Compound & Symmetry & System & experiment & Theory & Remark & Result \\
\hline
rhombohedral Ba$_{2}$OTe & #166 & ε$_{biax}$ = +0.75% in the (11-20) plane & - & GGA-PBE & - & c 22.66 Å; ρ$_{calc}$ 5.546 g/cm3; average nearest-neighbor distance 3.027 Å; minimum distance from Te to its nearest neighbors 3.390 Å; longest Te–neighbour distance in the first coordination sphere 3.413 Å; lattice strain Δd/d$_{0}$ of the (11-20) planes -1.095 % \\
C14 Be$_{2}$Cr & - & ε$_{biax}$ = -2.4% in the (10-10) plane & unstrained Be2Cr (MgZn2 type (C14), P63/mmc): a = 4.24, c = 6.92 Å; unstrained Be2Cr (P63/mmc): density 4.245 g/cm³ (X-ray density) & GGA-PBE & doubtful & c 6.741 Å; ρ$_{calc}$ 4.556 g/cm3; average nearest-neighbor distance 2.164 Å; minimum distance from Cr to its nearest neighbors 2.411 Å; longest Cr–neighbour distance in the first coordination sphere 2.627 Å; lattice strain Δd/d$_{0}$ of the (10-10) planes 0.992 % \\
Mn2Ni4InGa & R-3m & -3.6% uniaxial strain along [1-100] & - & GGA-PBEsol & - & c 20.48 Å; ρ$_{calc}$ 8.894 g/cm3; average nearest-neighbor distance 2.451 Å; minimum distance from Mn to its nearest neighbors 2.437 Å; longest Mn–neighbour distance in the first coordination sphere 2.999 Å; mean lateral strain ε$_{lat}$ 1.525 % \\
rhombohedral RuNiAl$_{4}$ & #166 & ε$_{biax}$ = +2% in the (10-10) plane & - & GGA-PBEsol & - & c 20.50 Å; ρ$_{calc}$ 4.629 g/cm3; average nearest-neighbor distance 2.467 Å; minimum distance from Ru to its nearest neighbors 2.488 Å; longest Ru–neighbour distance in the first coordination sphere 2.581 Å; lattice strain Δd/d$_{0}$ of the (10-10) planes -2.075 % \\
Zr2SeTe3 & P3m1 & +1% biaxial strain in the (0001) plane & - & rev-vdW-DF2 & doubtful & c 13.50 Å; lattice strain Δd/d$_{0}$ of the (0001) planes -0.550 % \\
rhombohedral ordered In$_{0.125}$Ga$_{0.5}$Al$_{0.375}$Sb & #160 & ε$_{biax}$ = -1.2% in the (10-10) plane & - & GGA-PBEsol & - & c 84.61 Å; ρ$_{calc}$ 5.161 g/cm3; average nearest-neighbor distance 2.645 Å; minimum distance from Sb to its nearest neighbors 2.621 Å; longest Sb–neighbour distance in the first coordination sphere 2.789 Å; lattice strain Δd/d$_{0}$ of the (10-10) planes 0.862 % \\
rhombohedral Hf$_{4}$TaC$_{5}$ & #166 & ε$_{biax}$ = -1% in the (10-10) plane & - & GGA-PBEsol & - & c 39.22 Å; ρ$_{calc}$ 13.49 g/cm3; average nearest-neighbor distance 2.257 Å; minimum distance from Hf to its nearest neighbors 2.264 Å; longest Hf–neighbour distance in the first coordination sphere 2.308 Å; lattice strain Δd/d$_{0}$ of the (10-10) planes 0.522 % \\
tetragonal ordered Al$_{0.625}$Ga$_{0.375}$N & #81 & ε$_{biax}$ = -3.6% in the (100) plane & - & GGA-PBE & - & c 8.592 Å; ρ$_{calc}$ 4.450 g/cm3; average nearest-neighbor distance 1.893 Å; minimum distance from Al to its nearest neighbors 1.878 Å; longest Al–neighbour distance in the first coordination sphere 1.890 Å; lattice strain Δd/d$_{0}$ of the (100) planes 3.525 % \\
rhombohedral BaCo$_{2}$SbAsO$_{8}$ & #146 & - & - & GGA-PBE & doubtful & c 25.17 Å \\
rhombohedral AlB$_{4}$N$_{5}$ & #160 & ε$_{biax}$ = -2% in the (10-10) plane & - & GGA-PBEsol & - & c 32.23 Å; ρ$_{calc}$ 3.568 g/cm3; average nearest-neighbor distance 1.546 Å; minimum distance from N to its nearest neighbors 1.502 Å; longest N–neighbour distance in the first coordination sphere 1.634 Å; lattice strain Δd/d$_{0}$ of the (10-10) planes 0.759 % \\
rhombohedral In$_{2}$Al$_{5}$ & #166 & uniaxially strained by +1.2% along [11-20] & - & GGA-PBE & - & c 51.14 Å; ρ$_{calc}$ 4.348 g/cm3; average nearest-neighbor distance 2.882 Å; minimum distance from In to its nearest neighbors 3.054 Å; longest In–neighbour distance in the first coordination sphere 3.382 Å; mean lateral strain ε$_{lat}$ -0.367 % \\
WMoO6 & P4mm & - & - & r²SCAN & doubtful & c 4.013 Å; average nearest-neighbor distance 1.811 Å; minimum distance from Mo to its nearest neighbors 1.707 Å \\
tetragonal ordered CuIn$_{0.5}$Al$_{0.5}$Se$_{2}$ & #82 & uniaxially strained by +3% along [100] & - & GGA-PBEsol & - & c 11.19 Å; ρ$_{calc}$ 5.315 g/cm3; average nearest-neighbor distance 2.429 Å; minimum distance from Se to its nearest neighbors 2.396 Å; longest Se–neighbour distance in the first coordination sphere 2.611 Å; mean lateral strain ε$_{lat}$ -1.145 % \\
tetragonal WSi2 & I4/mmm & -2.25% uniaxial strain along [100] & unstrained WSi2 (C11, I4/mmm): a = 3.211, c = 7.868 Å; unstrained WSi2 (C11b, I4/mmm): density 9.9 g/cm³ & GGA-PBE & - & c 7.894 Å; ρ$_{calc}$ 9.850 g/cm3; average nearest-neighbor distance 2.615 Å; minimum distance from Si to its nearest neighbors 2.615 Å; longest Si–neighbour distance in the first coordination sphere 2.639 Å; mean lateral strain ε$_{lat}$ 0.444 % \\
hexagonal ordered In$_{0.75}$Ga$_{0.25}$N & #186 & ε$_{biax}$ = -1% in the (10-10) plane & - & DFT-LDA & - & c 5.487 Å; ρ$_{calc}$ 7.051 g/cm3; average nearest-neighbor distance 1.999 Å; minimum distance from Ga to its nearest neighbors 1.916 Å; longest Ga–neighbour distance in the first coordination sphere 1.950 Å; lattice strain Δd/d$_{0}$ of the (10-10) planes 0.873 % \\
hexagonal InTe & #194 & uniaxially strained by +1.6% along [11-20] & unstrained InTe (tetragonal, I4/mcm): density 6.29 g/cm³ & PBE+D3(BJ) & - & c 17.52 Å; ρ$_{calc}$ 5.637 g/cm3; average nearest-neighbor distance 2.825 Å; minimum distance from Te to its nearest neighbors 2.860 Å; longest Te–neighbour distance in the first coordination sphere 2.868 Å; mean lateral strain ε$_{lat}$ -0.404 % \\
WSiC2 & P3m1 & +2.4% biaxial strain in the (10-10) plane & - & GGA-PBE & - & c 11.42 Å; ρ$_{calc}$ 8.095 g/cm3; average nearest-neighbor distance 1.964 Å; minimum distance from W to its nearest neighbors 2.056 Å; longest W–neighbour distance in the first coordination sphere 2.160 Å; lattice strain Δd/d$_{0}$ of the (10-10) planes -1.484 % \\
minium (Pb$_{3}$O$_{4}$) & - & uniaxially strained by -1% along [100] & unstrained Pb3O4 (minium, P42/mbc): a = 8.815, c = 6.565 Å, density 9.1 g/cm³ (given as specific gravity) & GGA-PBEsol & - & c 6.657 Å; ρ$_{calc}$ 8.785 g/cm3; average nearest-neighbor distance 2.189 Å; minimum distance from O to its nearest neighbors 2.148 Å; longest O–neighbour distance in the first coordination sphere 2.342 Å; mean lateral strain ε$_{lat}$ 0.484 % \\
tetragonal In$_{3}$P$_{2}$As & #119 & ε$_{biax}$ = +1.6% in the (100) plane & - & r²SCAN & - & c 18.19 Å; ρ$_{calc}$ 4.894 g/cm3; average nearest-neighbor distance 2.591 Å; minimum distance from As to its nearest neighbors 2.636 Å; longest As–neighbour distance in the first coordination sphere 2.651 Å; lattice strain Δd/d$_{0}$ of the (100) planes -1.022 % \\
trigonal PbCl$_{2}$ & #164 & - & - & rev-vdW-DF2 & doubtful & c 5.652 Å \\
VTaC2 & P-6 & +1.2% biaxial strain in the (11-20) plane & - & GGA-PBE & - & c 5.954 Å; ρ$_{calc}$ 9.578 g/cm3; average nearest-neighbor distance 2.071 Å; minimum distance from Ta to its nearest neighbors 2.148 Å; longest Ta–neighbour distance in the first coordination sphere 2.255 Å; lattice strain Δd/d$_{0}$ of the (11-20) planes -1.582 % \\
tetragonal ordered Hf$_{0.25}$Ti$_{0.75}$N & #123 & ε$_{biax}$ = +1.5% in the (100) plane & - & GGA-PBE & - & c 8.787 Å; ρ$_{calc}$ 7.511 g/cm3; average nearest-neighbor distance 2.125 Å; minimum distance from Ti to its nearest neighbors 2.057 Å; longest Ti–neighbour distance in the first coordination sphere 2.337 Å; lattice strain Δd/d$_{0}$ of the (100) planes -0.890 % \\
trigonal HfTiVN$_{3}$ & #156 & ε$_{biax}$ = -1.6% in the (10-10) plane & - & r²SCAN & - & c 7.218 Å; ρ$_{calc}$ 9.056 g/cm3; average nearest-neighbor distance 2.112 Å; minimum distance from V to its nearest neighbors 2.080 Å; longest V–neighbour distance in the first coordination sphere 2.146 Å; lattice strain Δd/d$_{0}$ of the (10-10) planes 1.237 % \\
AsB3 & Cm & - & - & rVV10 & doubtful & c 4.236 Å \\
Hf2GeSiO8 & I-4 & - & - & GGA-PBEsol & doubtful & c 10.41 Å; Hf-site bond length averaged over the 8 nearest neighbours 2.178 Å \\
SnSrHf2O6 & Pmm2 & - & - & GGA-PBE & doubtful & c 4.238 Å \\
hexagonal TaN & #189 & ε$_{biax}$ = -0.75% in the (10-10) plane & unstrained TaN (ε, hexagonal, P-62m): a = 5.191, c = 2.906 Å, density 13800 kg/m³ & r²SCAN & - & c 2.891 Å; ρ$_{calc}$ 14.32 g/cm3; average nearest-neighbor distance 2.078 Å; minimum distance from Ta to its nearest neighbors 2.036 Å; longest Ta–neighbour distance in the first coordination sphere 2.162 Å; lattice strain Δd/d$_{0}$ of the (10-10) planes 0.524 % \\
ThHg2 & P63/mmc & -2.4% biaxial strain in the (10-10) plane & unstrained ThHg2 (CaIn2 type, P63/mmc): a = 4.822, c = 7.438 Å & r²SCAN & - & c 7.417 Å; ρ$_{calc}$ 13.88 g/cm3; average nearest-neighbor distance 2.971 Å; minimum distance from Hg to its nearest neighbors 2.859 Å; longest Hg–neighbour distance in the first coordination sphere 3.669 Å; lattice strain Δd/d$_{0}$ of the (10-10) planes 2.457 % \\
rhombohedral LaCeH$_{6}$ & #166 & ε$_{biax}$ = +3% in the (11-20) plane & - & GGA-PBE & - & c 19.66 Å; ρ$_{calc}$ 5.428 g/cm3; average nearest-neighbor distance 2.380 Å; minimum distance from Ce to its nearest neighbors 2.384 Å; longest Ce–neighbour distance in the first coordination sphere 2.438 Å; lattice strain Δd/d$_{0}$ of the (11-20) planes -1.257 % \\
SrRuO3 & I4/mcm & +2.4% uniaxial strain along [100] & unstrained SrRuO3 (orthorhombic, Pnma): density 6.484 g/cm³ & r²SCAN & - & c 7.943 Å; ρ$_{calc}$ 6.388 g/cm3; average nearest-neighbor distance 2.107 Å; minimum distance from Ru to its nearest neighbors 1.986 Å; longest Ru–neighbour distance in the first coordination sphere 1.997 Å; mean lateral strain ε$_{lat}$ -0.706 % \\
Li2MnFeO4 & P2 & -1.5% biaxial strain in the (001) plane & - & GGA-PBE & doubtful & c 4.368 Å; longest O–neighbour distance in the first coordination sphere 2.203 Å; lattice strain Δd/d$_{0}$ of the (001) planes 1.753 % \\
NaNbS2 & P63/mmc & -1.5% biaxial strain in the (10-10) plane & unstrained NaNbS2 (P63/mmc): a = 3.336, c = 14.52 Å & GGA-PBE & - & c 14.05 Å; ρ$_{calc}$ 4.232 g/cm3; average nearest-neighbor distance 2.568 Å; minimum distance from S to its nearest neighbors 2.498 Å; longest S–neighbour distance in the first coordination sphere 2.515 Å; lattice strain Δd/d$_{0}$ of the (10-10) planes 0.834 % \\